Calculated properties

Compound	Space group	Case	Method	Remark	Result
AuCu7Sn8	P-3m1	neutral V_Sn (site 3 of 4), 48-atom cell, chemical potentials of the pure elements	MACE-MPA-0 (machine-learned potential)	-	defect formation enthalpy ΔH_f 1.45 eV
ordered Sn0.4Ge0.6Te	R3m	-	LDA	-	C13 27.56 GPa; C33 54.40 GPa; C44 39.10 GPa; polycrystalline Poisson's ratio ν (Hill average) 0.217
TiTa4Mo5(1 1 0) surface	P4/mmm	4.5 Å thick film	r2SCAN	-	electron work function 4.60 eV
MgY3Ir2	P4/mmm	-	PET-MAD-S 1.6 (machine-learned potential)	without LO-TO splitting	top zone-centre optical mode 225 cm⁻¹